Calculations on CaSb$_3$F$_{15}$ [P2$_1$2$_1$2$_1$] with r²SCAN yield a principal EFG component V$_{zz}$ at the Ca site of -0.87 ×10²¹ V/m², a η of the EFG at Ca of 0.91, an abs(C$_Q$) for Ca of 0.860 MHz and a position of the highest-frequency peak in the calcium NQR spectrum of 0.168 MHz.